crystal, symmetry, system, theory, remark, result
H-terminated Si(100)-(2×1) (one H per dimer atom), -, "band of the symmetric B-Cl stretch of Cl bonded to B (mixed with the Si-B stretch of B bonded to two Cl and Si; the higher in wavenumber of 2 such; one mode per cell) at the reacting site after the step Si-H* + BCl3 → Si-BCl2* + HCl, 1.2 nm² cell", DFT (PBEsol), "not checked against measurements; the product may have lower forms; rough, from few k-points", "integrated IR absorption intensity per cell, summed over both in-plane polarisations 140 km/mol"
Zr(CH₂)(CH₃)–H bond-breaking step Zr(CH₃)₂* → Zr(CH₂)(CH₃)* + H* on Al-terminated D023-ZrAl₃(110), -, -, RPBE//rev-vdW-DF2, "the barrier may be too low, as DFT didn't follow the whole path", activation barrier relative to the adsorbed reactant 0.97 eV
4H-SiC, P63mc, "interstitial Ir, 4H polytype, charge 0, spin 1/2, about C1 symmetry, nucleus: Si with 4 C at 1.80 to 1.89 Å, 5.38 Å from the atom with the most spin", DD-PBE0 on HSE06 geometries, the isotropic part lacks core polarization, A_iso(²⁹Si) -14.1 MHz; axial component b of the ²⁹Si hyperfine tensor (A∥ = a + 2b) -1.41 MHz
"HfO₂:Al,V (9.38 and 9.38 cat%, respectively) in the monoclinic P21/c phase", -, "stress-free, one quasi-random Hf26Al3V3O64 cell", DFT-LDA, not checked against measurements, tr(ε_∞)/3 5.29
Ni at the Σ13 (510)[001] symmetric tilt grain boundary in bcc Mo, -, "most stable site, one solute atom per 0.76 nm²", DFT (r2SCAN), -, closest Ni-Mo separation at the solute atom 2.44 Å; Bader charge of the Ni solute -0.89 e; site volume of the Ni solute from Voronoi tessellation 12.3 Å^3
HfSiO4, I41/amd, "La on Hf's site next to interstitial H, in its lowest form at each charge", hybrid DFT (HSE06), the supercell may bias an open shell's anisotropy; not checked against measurements, "lowest principal value of the force dipole tensor at defect charge q = +2, Fermi level at the top of the valence band (positive when it dilates the crystal) 24.2 eV; intermediate principal value of the elastic dipole tensor (positive = expansive) for charge state +2, Fermi level at the VBM 28.5 eV; maximum eigenvalue of the elastic dipole tensor P_ij for q = +2 and E_F = E_VBM (positive = expansive) 39.2 eV"
the gas-phase protolysis BBr3 + H2O2 → BBr2OOH + HBr, -, -, r²SCAN-D4//ωB97X-D3(BJ), -, ΔH_rxn at 298 K -63.9 kJ/mol
α-Al2O3, R-3c, "Tc on Al's site, charge 0, spin 1, about C1 symmetry, nucleus: Al with 6 O at 1.85 to 1.99 Å, 3.53 Å from the atom with the most spin", r²SCAN on HSE06 geometries, -, ²⁷Al quadrupolar coupling constant -3.68 MHz; atomic spin population (Voronoi partitioning) 0.004 electrons
cubic zinc sulfide, -, "Pd atom occupying a Zn lattice site (Pd_{Zn}), with the pure elements as reservoirs", r²SCAN with HSE06 band edges, not checked against measurements, defect formation energy E^f for a mid-gap Fermi level 2.77 eV; thermodynamically stable charge state at E_F = E_VBM + E_g/2 0.00 e
α-cristobalite SiO2(101) with 4.9 single silanols per nm², -, "band of the bend of OH bonded to Si (mixed with the motion of the slab's own bonds; the lower in wavenumber of 2 such; one mode per cell) at the reacting site after the step O-HfBr3* + NH3 → O-HfBr2(NH2)* + HBr (earlier: HfBr4 binds at O-H and loses Br as HBr), 1.6 nm² cell", DFT (PBEsol), "not checked against measurements; another conformer than in r2SCAN+rVV10; the product may have lower forms; less sure, as it couples to atoms that were held", I_IR per cell (E ⊥ surface) 87 km/mol
the reaction Si3H8* → SiH3SiH2SiH2* + H* on Si-terminated C54-TiSi2(111) precovered with 5.9 I per nm², -, 1.36 nm² cell, r²SCAN+rVV10//rev-vdW-DF2, not checked against measurements; it may split as it lands; the surface itself rearranges; an adsorbed state may be short-lived; the layer has a lower arrangement that the search missed, "reaction energy relative to isolated adsorbed species, without coadsorbate interactions -0.36 eV"
amorphous In-Ga-Zn oxide (In:Ga:Zn = 10:1:1), -, "H atom (neighbours In at 1.83 Å (which has 5 O), In at 2.08 Å (5 O); nearest O at 2.53 and 2.79 Å) at an O vacancy holding two H (charge 0; as two H on metals; the missing O was bonded to 2 Ga and 1 Zn; nearest metals Ga at 1.6 Å, Ga at 2.1 Å, Zn at 2.1 Å, Ga at 3.2 Å and In at 3.5 Å)", LAK on r²SCAN geometries, "such values missed their lab check, which had only other elements; a learned potential made the glass; includes a lasting rearrangement of the glass", nuclear quadrupole coupling constant C_Q of ²H 0.064 MHz; asymmetry parameter η of the electric field gradient tensor 0.09
product complex of the gas-phase protolysis Cu(dmap)2 + HI → Cu(dmap)I + Hdmap, -, "doublet; Hdmap: 1-dimethylamino-2-propanol, dmap: 1-dimethylamino-2-propoxide", ωB97X-D3(BJ), -, H-O bond distance (bond that forms during the reaction) 0.97 Å; MBO(H–O) for the bond formed during the reaction 0.92
amorphous In-Zn mixed oxide with a molar In-to-Zn ratio of 1:2, -, "O atom (neighbours Zn at 1.92 Å (which has 4 O), Zn at 1.93 Å (4 O), In at 2.25 Å (5 O), In at 2.58 Å (6 O)), defect-free, quenched sample 4, 1 eV broadening, energy scale calibrated to ZnO's measured peak", LAK with a full core hole on r²SCAN geometries, not checked against measurements; a learned potential made the glass, "O K-edge absorption cross section at the 1st of 3 peaks 0.83 Mb; O K-edge XANES peak height (absolute cross section, 2nd of 3 peaks) 0.50 Mb; O K-edge XANES intensity at the top of peak 3 of 3 (as a cross section) 0.48 Mb"
the reaction Al(EtCp)(CH3)2* → Al(CH3)2* + (EtCp)* on Al/Ir-terminated IrAl(110), -, -, rev-vdW-DF2, "this method missed its lab check; an adsorbate's ring lies on the surface, and has nearly left its metal", activation barrier relative to the adsorbed reactant 0.63 eV
solid Cu(C5H2F7N2)2 (C5H2F7N2 has SMILES N=C(C(F)=C([NH-])C(F)(F)F)C(F)(F)F), -, "molecular crystal, space group P42/n, 4 formula units per primitive cell", rev-vdW-DF2, this method missed its lab check on differences between like compounds; this functional's sublimation energies depend on the pseudopotentials, sublimation energy at 0 K without ZPE 111.1 kJ/mol; molar enthalpy of sublimation at T = 298 K 106.6 kJ/mol; intermolecular cohesive energy (molecules fixed in their crystal conformation) 120.8 kJ/mol; negative of the intramolecular strain energy in the crystal -9.7 kJ/mol